First-principles data

- gaseous CF2BrI, name: bromodifluoroiodomethane: binary-encounter-Bethe (BEB) theory on G0W0 levels//ωB97X-D3(BJ) (remark: not checked against measurements) total electron-impact ionization cross section at 12 eV 0.598 Å², total electron-impact ionization cross section at 15 eV 2.37 Å², total electron-impact ionization cross section at 20 eV 5.07 Å², total electron-impact ionization cross section at 30 eV 8.93 Å², total electron-impact ionization cross section at 50 eV 12.0 Å², total electron-impact ionization cross section at 70 eV 12.6 Å²
- adsorbate-free AlSb(110), reaction GaCl3(g) → GaCl2* + Cl* (dissociative adsorption; GaCl2 goes to the Sb atom and Cl to the Al atom) at two bonded surface atoms (bare Al and bare Sb), 1.61 nm² cell: HSE06-D3(BJ)//r²SCAN+rVV10 (remark: not checked against measurements) adsorption energy before reaction (negative if bound) -2.75 eV
- amorphous Nb$_{2}$O$_{5}$ network, reaction Nb-O + H2 → Nb-H + H-O of one molecule with one Nb-O bond, at one 1.86 Å bond picked as typical, with the attacked Nb bonded to 6 O, and the leaving O to 2 Nb at an angle of 145° to the bond: rev-vdW-DF2 on r²SCAN+rVV10 geometries (remark: barely checked against measurements; a learned potential made the glass; other bonds change too; probably about 0.2 eV too low, to judge by coupled cluster on molecules; the search is unsure in glasses with a metal; reducing the cations instead may be far more favourable; the attacked bond doesn't fully break) transition-state energy (relative to the free gas and the empty glass) 1.52 eV, activation barrier (from the molecule's lowest state beside the bond) 1.38 eV
- ordered Hf$_{0.5}$Zr$_{0.5}$O$_{2}$ [P2$_{1}$], Rh substitutional on Hf, an ordered alloy: DD-RSH-CAM (remark: less sure for a partly filled d or f shell) transition level above valence band (+2/+1) 1.09 eV, transition level below conduction band (+2/+1) 5.63 eV, transition level above valence band (+1/0) 1.68 eV, transition level below conduction band (+1/0) 5.04 eV, transition level above valence band (0/-1) 2.36 eV, transition level below conduction band (0/-1) 4.36 eV
- otherwise clean InAs(110), reaction Ga(CH3)2* → GaCH3* + CH3* (decomposition of an adsorbed fragment; the group's CH3 moves to a surface In atom that is bonded to its site, and its Ga atom bonds to a surface As atom that is two bonds from its site) at two bonded surface atoms (In-CH3 and As-Ga(CH3)2), 1.57 nm² cell: r²SCAN+rVV10 C-In distance at the transition state (a bond that the reaction forms) 2.32 Å, Ga-As distance at the transition state (a bond that the reaction forms) 2.57 Å, Ga-C distance at the transition state (a bond that the reaction breaks) 2.49 Å, lower bound on the transition state's imaginary frequency 137 cm-1
- clean MgO(100) slab, F atom (in C4F5; bonded to C; F-C 1.31 Å; one of 2 alike) of reacted hexafluorobutadiene (split into C4F5 (on Mg and O) and F (on Mg)), coverage 0.71 per nm²: HSE06 ΔSCF on r²SCAN+rVV10 geometries (remark: not checked against measurements; other products may be lower) core-level F 1s binding-energy shift (relative to F bonded to C in gaseous C4F6, F-C 1.31 Å) -1.62 eV
- surface reaction TaI$_{5}$_ad → TaI$_{4}$_ad + I_ad on Al-terminated Al$_{3}$Ta(110) in the presence of 17.2 coadsorbed H per nm², 1.4 nm² cell: RPBE//rev-vdW-DF2 (remark: the surface itself rearranges; it may split as it lands; the search may have missed a lower arrangement of the layer; may include a further rebuilding of the surface) activation barrier from the adsorbed reactant 0.14 eV
- a-Al$_{2}$O$_{3}$ on a-InGaZn$_{4}$O$_{7}$, In atom (bonded to 5 O at 2.06 to 2.19 Å; 2.3 Å from the defect's centre; 2.1 Å into the amorphous InGaZn4O7 from the interface) at an O vacancy (charge 0; 1.4 Å into the amorphous InGaZn4O7 from the interface) in a stack: r²SCAN ΔSCF on HSE06 geometries (remark: atoms' shifts narrowly missed their lab check; one small model of the interface) core-level In 3d binding-energy shift (relative to the mean line inside the amorphous InGaZn4O7 without the defect) -0.19 eV
- a-Al$_{2}$O$_{3}$ on a-InGaZnO$_{4}$, Ga atom (bonded to 3 O at 1.77 to 1.80 Å and 1 S at 2.28 Å; bonded to the added S; 1.0 Å into the amorphous InGaZnO4 from the interface) at an O vacancy with added S (charge +2; 1.6 Å into the amorphous InGaZnO4 from the interface) in a stack: HSE06 ΔSCF (remark: atoms' shifts narrowly missed their lab check; one small model of the interface) core-level Ga 2p binding-energy shift (relative to the mean line inside the amorphous InGaZnO4 without the defect) 0.20 eV
- V_O carrying 2 extra H atoms near the amorphous SiO$_{2}$/single-layer MoS$_{2}$ interface, 1.8 Å into the amorphous SiO2 from interface 1: HISS (remark: one site in one model; shallow levels aren't counted) stable charge across the gap of monolayer MoS2 0.00 e
- ferroelectric LiNbO$_{3}$ [R3c], Ba substitutional on Nb: DFT (r2SCAN) distance from the Ba atom to its nearest neighbour, O (charge +3) 2.58 Å, displacement of the Ba atom from the lattice site (charge +3) 0.46 Å, distance from the Ba atom to its nearest neighbour, O (charge +1) 2.40 Å, displacement of the Ba atom from the lattice site (charge +1) 0.48 Å, distance from the Ba atom to its nearest neighbour, O (charge -1) 2.40 Å, displacement of the Ba atom from the lattice site (charge -1) 0.57 Å
- TaN [P$\bar{6}$m2], interstitial S (S$_{\mathrm{i}}$) diffusion, at rest S takes a site of N and pushes that atom out, in the fastest direction, within the (001) plane: r²SCAN + harmonic transition-state theory (remark: not checked against measurements; the small cell strains the interstitial, raising its energy; the small cell strains the saddle, raising its energy; a lower path may have been missed; most of the impurity would be trapped at vacancies, so a measured diffusivity would be lower) log10 of the diffusivity in m²/s (100 °C) -73.5, log10 of the diffusivity in m²/s (400 °C) -43.8, log10 of the diffusivity in m²/s (800 °C) -30.0, activation energy of diffusion (Arrhenius slope at 400 °C) 4.93 eV, log10 of the diffusion prefactor D0 in m²/s (400 °C) -6.8
- sapphire (Al$_{2}$O$_{3}$), Ca–H defect pair (Ca$_{\mathrm{Al}}$–H$_{\mathrm{i}}$), charge -1, spin 1/2, about C1 symmetry, nucleus: Ca with 6 O at 2.07 to 2.29 Å, part of the defect, 2.71 Å from the atom with the most spin: DD-PBE0 on HSE06 geometries (remark: this charge is never the stable one) quadrupole coupling eQVzz/h of ⁴³Ca -4.06 MHz, net spin on the atom (in its Voronoi cell) -0.002 electrons
- W [Im-3m], ordered alloy with Be on 1 of 16 W sites, neutral W15Be cell of symmetry Pm-3m, in tension along [100], other stresses relaxed: DFT-PBEsol (remark: not checked against measurements; earlier instabilities weren't tested) ideal tensile strength (first peak of the true stress) 25.1 GPa, engineering tensile strain at the peak stress 12.5 %, change in the ideal tensile strength from the pure host's -16.0 %
- GaN(10$\bar{1}$0) surface with each top-layer Ga capped by one NH$_{2}$ and each top-layer N by one H, band of the bend of NH bonded to three Ga (the lower in wavenumber of 2 such; one mode per cell) at the reacting site before the step N-H* + SiMe3(NMe2) → N-SiMe3* + HNMe2, 1.0 nm² cell: r²SCAN+rVV10 (remark: not checked against measurements) infrared intensity (per cell, field normal to the surface) 0.2 km/mol
- polar orthorhombic (Pca21) Hf0.5Zr0.5O2 with Y on 6.25% of the cation sites and P on 6.25% of the cation sites, stress-free, one quasi-random Hf14Zr14Y2P2O64 cell, uniform polarization reversal through the tetragonal structure: HSE06 on r²SCAN+rVV10 geometries (remark: not checked against measurements; the band's highest image may be no saddle; the tetragonal structure is distorted; the reversed state isn't stable) barrier to reach the tetragonal phase 33.3 meV per formula unit
- gas-phase dissociation GaF3(SMe2) → GaF3 + Me2S: CCSD(T)//ωB97X-D3(BJ) (remark: not checked against measurements) bond dissociation energy at 0 K 1.32 eV
- second intermediate minimum on the reaction profile for Si–N scission by HF$_{2}$⁻ in the water-solvated silicon nitride model cluster SiF$_{3}$-NHSiF$_{3}$, 3 further explicit waters, etchant at 1 mol/L, associative path; at this point: adduct: ωB97M-V/SMD//B3LYP-D4 Si-N Wiberg bond order (bond to the leaving group) 0.69, intrinsic atomic orbital charge on the central Si 1.99 e, intrinsic atomic orbital charge on the leaving N -1.22 e, Si-O Wiberg bond order (new bond) 0.65
- ZnSe:N (F-43m, N_N = 3.4×10²⁰ cm⁻³, 1.56% of Se sites), periodic array of neutral dopants, at the undoped r2SCAN lattice, site symmetry -43m: DFT (r2SCAN) (remark: not checked against measurements) mean nearest-neighbor distance of N 1.969 Å, displacement of N from the lattice site 0.00 Å, mean nearest-neighbor distance of the replaced atom in the undoped host 2.454 Å
- HCOOH adsorbed on Rh(211) precovered with 1.7 (MeCp) per nm², 1.78 nm² cell: optB88-vdW//rev-vdW-DF2 (remark: the same calculation in rev-vdW-DF2 missed its lab check on clean surfaces; the layer has a lower arrangement that the search missed) adsorption energy (negative if bound) -1.08 eV
- Si2Cl6(ads) → SiCl2SiCl3(ads) + Cl(ads) on Mo3Si(110) (Si termination, F precoverage 14.8 nm⁻²), 1.35 nm² surface supercell: RPBE//rev-vdW-DF2 (remark: the surface itself rearranges; the layer rearranges into a lower form than its reference; the layer has a lower arrangement that the search missed; counts from the reactant's rearranged layer; the top may be too high, as its layer is in a higher form than the reactant's; may include a further rebuilding of the surface; a lower path may have been missed; the reactant is unbound in this method, so this means little) activation barrier from the adsorbed reactant 4.10 eV
- cassiterite (SnO$_{2}$), Pt substitutional on Sn, net spin 1 μB at charge +1 and 0 μB at charge 0: HISS + one-dimensional multiphonon theory with HSE06 coupling (remark: such values missed their lab check badly, and real capture can be far faster) direct multiphonon capture cross-section at 300 K (hole capture at charge 0) 6.6e-15 cm²
- monoclinic HfO2 [P21/c], Al on Hf's site next to S on O's site, charge 0, spin 1/2, on the O site with 3 Hf at a mean 2.08 Å, about C1 symmetry, nucleus: O with 3 Hf at 2.09 to 2.12 Å, 3.04 Å from the atom with the most spin: hybrid DFT (HSE06) (remark: this charge is never the stable one) net p spin on the atom (in its PAW sphere) 0.015 electrons
- cubic La2O3 [Ia-3], F on O's site: DD-RSH-CAM (remark: a further charge may be stable; this method missed its lab check) highest stable charge 1 e, lowest stable charge 0.00 e